Simulation summary

crystal  symmetry  case  method  remark  distance r from the core center, most stable site, charge state +2 [Å]  ΔV/V (Voronoi) of its most favorable site in the clean core (q = +2) [%]
C1 Si1  #216  interstitial Si at the Si core of the 90° Shockley partial, Burgers vector 1/6⟨112⟩, line along ⟨110⟩, glide plane (111), core structure: glide set, with the double-period reconstruction, one defect per 12.3 Å of line  r2SCAN  an electronic state is unsure  0.8  5.1